DFT results

Compound	Space group	Functional	Result
HfAu3	Pmmn	r2SCAN meta-GGA	bulk modulus K 168 GPa
Pd₄Au₂Sn	P1	r2SCAN meta-GGA	electron occupation of the 5p subshell per tin atom 2.5; band center ε_5p − EF of occupied Sn states -4.30 eV
V4Zn2CN	P-3m1	r2SCAN meta-GGA	Vzz at the Zn nucleus -7.20 ×10²¹ V/m²; asymmetry parameter of the electric field gradient at Zn 0.02; absolute value of the nuclear quadrupole coupling constant of zinc 21.2 MHz; highest ν_NQR(Zn) 6.37 MHz; Vzz at the C nucleus 0.19 ×10²¹ V/m²; asymmetry parameter of the electric field gradient at C 0.04
calcite LuBO₃	R3̄c	GW (G₀W₀@r2SCAN)	calculated bandgap energy 8.0 eV